Calculated properties

According to N12, Ba₂CaSe₃ (P3̄m1, no. 164) has a cell volume per atom of 32.0 Å3/atom.